Calculated properties

lone Mo adatom on the Pt-alloyed Cu(100) surface, with Pt in 25% of top-layer sites
functional: transition-state theory on PBEsol with r2SCAN+rVV10's prefactor
remark: not checked against measurements; functionals disagree on its spin; the added element's arrangement is assumed; the prefactor is assumed, and may be tenfold off
rate per path of exchange with a surface atom (25 °C): 38000 s⁻¹
rate per path of exchange with a surface atom (100 °C): 1.5e+06 s⁻¹
rate per path of exchange with a surface atom (250 °C): 9.3e+07 s⁻¹
rate per path of exchange with a surface atom (400 °C): 9.4e+08 s⁻¹

Mo self-adatom on Mo(110) with 25 at.% Ge in the outermost layer
functional: transition-state theory on RPBE with r2SCAN+rVV10's prefactor
remark: not checked against measurements; the added element's arrangement is assumed; the prefactor is assumed, and may be tenfold off
rate per path of exchange with a surface atom (25 °C): 2000 s⁻¹
rate per path of exchange with a surface atom (100 °C): 120000 s⁻¹
rate per path of exchange with a surface atom (250 °C): 1.4e+07 s⁻¹
rate per path of exchange with a surface atom (400 °C): 1.9e+08 s⁻¹

a single W adatom on W(110) with Mn in a quarter of its top layer
functional: transition-state theory on RPBE with PBEsol's prefactor
remark: not checked against measurements; the added element's arrangement is assumed; the prefactor is assumed, and may be tenfold off
rate per path of exchange with a surface atom (25 °C): 7.6e-27 s⁻¹
rate per path of exchange with a surface atom (100 °C): 4.1e-19 s⁻¹
rate per path of exchange with a surface atom (250 °C): 2.6e-10 s⁻¹
rate per path of exchange with a surface atom (400 °C): 2e-05 s⁻¹

Ru self-adatom on Ru(0001) with 25 at.% Si in the outermost layer
functional: transition-state theory on r2SCAN+rVV10 with PBEsol's prefactor
remark: not checked against measurements; the slab's magnetism may be an artefact; the added element's arrangement is assumed; the prefactor is assumed, and may be tenfold off
rate per path of exchange with a surface atom (25 °C): 2.4e-06 s⁻¹
rate per path of exchange with a surface atom (100 °C): 0.011 s⁻¹
rate per path of exchange with a surface atom (250 °C): 160 s⁻¹
rate per path of exchange with a surface atom (400 °C): 33000 s⁻¹